DFT results

CCSD(T) with measured sublimation enthalpies and rev-vdW-DF2's formation energy of the solid predicts that the reaction RhH(PF3)4(g) + SiH2Cl2(g) → RhSi(s) + 4 PF3(g) + 1/2 H2(g) + 2 HCl(g) has a ΔH_298K for the reaction of 1.58 eV.